Formula  Symmetry  Theory  Remark  Result
tetragonal Y3Ru2Sn  P4/mmm, no. 123  r2SCAN meta-GGA  -  states at the Fermi level per eV per atom of its element (Y 4d) 0.27; states at the Fermi level per eV per atom of its element (Ru 4d) 0.46; states at the Fermi level per eV per atom of its element (Sn 5s) 0.050; states at the Fermi level per eV per atom of its element (Sn 5p) 0.24
orthorhombic Sr2BiGeS5  Cmc21, no. 36  r2SCAN+rVV10  -  formation energy -1.34 eV per atom
orthorhombic Ca3Pd4As4  Pmmm, no. 47  r2SCAN meta-GGA  -  volume 20.1 Å³ per atom
chervetite (Pb2V2O7)  -  r2SCAN meta-GGA  -  electrons per atom (filled shells, Pb 6s) 1.9; band centre from the valence band top (filled shells, Pb 6s) -4.95 eV; electrons per atom (filled shells, Pb 6p) 0.8; band centre from the valence band top (filled shells, Pb 6p) -3.12 eV; electrons per atom (filled shells, V 3d) 3.0; band centre from the valence band top (filled shells, V 3d) -3.23 eV
orthorhombic SmRhGe  Pnma, no. 62  r2SCAN meta-GGA  -  formation energy -1.01 eV per atom
tetragonal Ba2Cu2Cm2Ti2O11  P4/mmm, no. 123  r2SCAN+U  -  field gradient Vzz (Ba) 4.80 ×10²¹ V/m²; field gradient's asymmetry (Ba) 0.00; quadrupole coupling size (Ba) 27.4 MHz; highest NQR line (Ba) 13.7 MHz; field gradient Vzz (Cu) -10.8 ×10²¹ V/m²; field gradient's asymmetry (Cu) 0.01
monoclinic GeV3O9  Cc, no. 9  r2SCAN+U  -  magnetisation 0.062 T
orthorhombic YSc2PtAu2In3  Amm2, no. 38  r2SCAN meta-GGA  -  reflectance (450 nm) 45 %; reflectance (550 nm) 54 %; reflectance (633 nm) 53 %; reflectance (650 nm) 53 %
monoclinic Sr2FeTaO6  P21/c, no. 14  r2SCAN+U  -  field gradient Vzz (Ta) 1.70 ×10²¹ V/m²; field gradient's asymmetry (Ta) 0.59; quadrupole coupling size (Ta) 131 MHz; highest NQR line (Ta) 27.0 MHz
tetragonal SrSmAlO4  I4mm, no. 107  HSE06 hybrid DFT  4f levels left out  computed least direct gap 5.21 eV
triclinic C18H20N4O8  P-1, no. 2  r2SCAN+rVV10 shifted to the HSE06 gap  -  refractive index at long wavelengths 1.75; electronic permittivity 3.06; refractive index at 589 nm 1.80; birefringence at long wavelengths 0.353; birefringence at 589 nm 0.397; Abbe number 19
RbVO2(SO4)·3H2O  P21  r2SCAN meta-GGA  -  r2SCAN gap without the coupling 3.30 eV
monoclinic CoRh2Ir8  C2/m, no. 12  r2SCAN meta-GGA  -  largest spin moment within a sphere 1.97 μB
rhombohedral Ti3MnCo4  R-3m, no. 166  r2SCAN meta-GGA  -  magnetisation 0.77 T; spin polarisation at Fermi level 65 %
monoclinic BaPd(SeO3)2  C2/c, no. 15  r2SCAN meta-GGA  -  electron density of states mass 9.7 m_e; effective density of conduction states at 300 K 7.6e+20 per cm³; distance to the next conduction band 0.00 eV; hole mass 2.2 m_e; hole density of states mass 2.2 m_e; effective density of valence states at 300 K 8e+19 per cm³
tetragonal Nb3Rh2Au  P4/mmm, no. 123  r2SCAN meta-GGA  -  computed band gap with spin-orbit coupling 0.00 eV
hexagonal Hf2Co3Si  P63/mmc, no. 194  r2SCAN meta-GGA  -  volume 13.3 Å³ per atom
Ca6HfS8  Fm-3m  r2SCAN meta-GGA  -  bulk over shear modulus 1.46; longitudinal sound speed 5.83 km/s; transverse sound speed 3.49 km/s; mean sound speed 3.86 km/s; Debye temperature 398 K; minimum lattice thermal conductivity 0.85 W/(m K)
tetragonal K4InBr4Cl  I4/m, no. 87  HSE06 hybrid DFT  -  computed band gap 3.86 eV
triclinic C34H28O2  P-1, no. 2  r2SCAN+rVV10  -  mean Bader basin volume (C) 10.7 Å³; mean Bader basin volume (H) 6.6 Å³; mean Bader basin volume (O) 17.7 Å³
mixed-valence perovskite CsAuBr3  -  r2SCAN+rVV10  -  distance to the next valence band 0.85 eV
tetragonal LiAuGa2S4  I-4, no. 82  r2SCAN meta-GGA  -  formation energy -0.83 eV per atom
orthorhombic SrAgGa3  Cmcm, no. 63  r2SCAN meta-GGA  -  states at the Fermi level 0.32 per eV per atom
rhombohedral RaGa2As2O7  R32, no. 155  HSE06 hybrid DFT  -  computed band gap 5.48 eV
tetragonal La3YCu2O8  P4mm, no. 99  HSE06 hybrid DFT  -  computed least direct gap 2.61 eV
La2Rh6GeB  Pmmn  r2SCAN meta-GGA  -  resistivity times mean free path along worst axis 30.2 ×10⁻¹⁶ Ω m²
orthorhombic CsBa2(N3)5  Pnma, no. 62  r2SCAN meta-GGA  -  quadrupole coupling size (Ba) 26.2 MHz; highest NQR line (Ba) 13.9 MHz
monoclinic La2OSe2  P21/c, no. 14  r2SCAN meta-GGA  -  elastic constant (C11) 111 GPa; elastic constant (C12) 58.0 GPa; elastic constant (C13) 42.3 GPa; elastic constant (C22) 105 GPa; elastic constant (C23) 58.8 GPa; elastic constant (C33) 124 GPa
monoclinic Sr3Ir4Zn2  C2/m, no. 12  r2SCAN meta-GGA  -  states at Fermi level with spin-orbit coupling 0.65 per eV per atom
murdochite-type Ni6MnO8  Fm-3m  r2SCAN+U  -  magnetisation 0.24 T
hexagonal Sr5Al5Si  P-6m2, no. 187  r2SCAN meta-GGA  metallic, and in good metals electrons carry most of the heat  bulk over shear modulus 1.70; longitudinal sound speed 4.66 km/s; transverse sound speed 2.68 km/s; mean sound speed 2.97 km/s; Debye temperature 292 K; minimum lattice thermal conductivity 0.61 W/(m K)
rhombohedral V3Cr2Al2  R-3m, no. 166  r2SCAN meta-GGA  -  nearest neighbours (V–Cr) 2.45 Å; nearest neighbours (Cr–Al) 2.58 Å